CrMoN$_2$ [P6$_3$/mmc], ordered P-3m1 structure with 25% unlike-atom pairs by r2SCAN meta-GGA (remark: doubtful: it includes the strain energy of another functional's geometry) => energy relative to the P3m1 order with 12% unlike pairs 31.66 meV/atom
ordered MoS$_{0.25}$Se$_{1.25}$Te$_{0.5}$ [P3m1], ordered P3m1 structure with 4% unlike-atom pairs by SevenNet-0 (machine-learned potential) (remark: doubtful: it includes the strain energy of another functional's geometry) => energy relative to the P3m1 order with 12% unlike pairs 1.492 meV/atom
VMoN$_2$ [P6$_3$/mmc], ordered P-3m1 structure with 25% unlike-atom pairs by PET-MAD-S 1.6 (machine-learned potential) => energy relative to the P3m1 order with 12% unlike pairs 14.61 meV/atom